DFT results

Task: estimate the r2SCAN+rVV10 result for a silicon oxide phosphate(0001) slab in R-3.
Answer: γ<sub>surf</sub> 1.50 J m-2

Q: What does HSE06 with spin-orbit coupling where it matters, at 300 K give for RhSbTe in P2<sub>1</sub>3?
A: The HSE06 electron DOS mass is 2.20 m_0.

Task: estimate the r²SCAN result for La<sub>3</sub>CdO in Pm-3m.
Answer: mean atomic volume 26.2 Å³/atom

Task: estimate the Boltzmann equation in r2SCAN+rVV10, with Zn's mass set to 24.3 result for zinc blende ZnSe (temperature: 300, mass of: Zn, mass: 24.3).
Answer: coherence fraction κ<sub>C</sub>/(κ<sub>P</sub> + κ<sub>C</sub>) at 300 K from r2SCAN BTE calculations with one element's mass modified 0.77 %, four-phonon contribution to the total scattering rate of heat-carrying phonons at 300 K with one element's mass modified (BTE, r2SCAN) 18.6 %, κ-weighted median phonon MFP at 300 K with mass substitution on one element (Boltzmann transport, r2SCAN meta-GGA) 209.3 nm, κ<sub>L</sub> along a at 300 K (BTE, r2SCAN, one element's mass modified) 34.21 W/m·K, phonon thermal conductivity along the b axis at T = 300 K from r²SCAN Boltzmann transport calculations with the mass of one atomic species modified 34.21 W/m·K and phonon thermal conductivity in the c direction at 300 K from the BTE with r2SCAN force constants and one element assigned a different mass 34.21 W/m·K

Task: estimate the r²SCAN result for FeIrO<sub>4</sub> in Cmmm.
Answer: compression modulus 217 GPa

Task: estimate the r²SCAN result for NbW4 in R-3m.
Answer: spectral bandwidth of optical hyperbolicity 0.00 eV, C* value in CIELAB colour space 3, lightness index L* 79, a* (redness/greenness) 1, CIE b* 3 and minimum principal-axis plasma energy ħω_p,min 6.93 eV

Q: What does Boltzmann equation in r2SCAN+rVV10 give for InSbSe<sub>4</sub> in P2/m?
A: The proportion of κ<sub>L</sub> due to wave-like phonon tunnelling at 300 K (Boltzmann equation, r2SCAN) is 2.00 % and the mean ratio of phonon line width to phonon frequency at 300 K (DFT-BTE, r2SCAN) is 2.00 %.

Q: What does derived from AMSET without the carriers' screening of phonons (r2SCAN's bands fitted to HSE06's, with spin-orbit coupling), and from the phonons' Boltzmann equation (r2SCAN) give for Na2GeO3 in Cmc21?
A: The n-type zT_max at 900 K with κ<sub>lat</sub> extrapolated from 300 K is 0.095.